Computed values

We ran DFT (PBEsol) on the aluminum gallium vanadium oxide AlGaV2O8 (space group C2/m, #12) and found that its calculated min. direct gap is 3.200 eV. We ran HSE06 hybrid DFT on In3GaN4 (space group I-42m) and found that its calculated min. direct gap is 0.925 eV. When HgZn3SeTe3 (space group R3m, #160) (pressurized to 1 GPa) is calculated with GW (G0W0@r2SCAN), the calculated min. direct gap is 0.764 eV. When the rubidium lithium rhodium bromide Rb2LiRhBr6 (space group P-3m1, #164) ([11-20] axis strained by +3%, remaining dimensions unchanged) is calculated with SCAN, the calculated min. direct gap is 1.985 eV. We ran HSE06 hybrid DFT on HgZn5S3Se3 (space group P3m1, #156) and found that its calculated min. direct gap is 1.849 eV. We ran DFT (PBEsol) on In3AlSb2As2 (space group C2, #5) (pressurized to 1 GPa) and found that its calculated min. direct gap is 0.153 eV. When the cadmium zinc oxide CdZn4O5 (space group R3m, #160) (under biaxial strain of +3% in the (0001) plane, other dimensions fixed) is calculated with DFT-LDA, the calculated min. direct gap is 0.148 eV. When Ca5OSe4 (space group I-4m2, #119) is calculated with r2SCAN+D3(BJ), the calculated min. direct gap is 3.251 eV.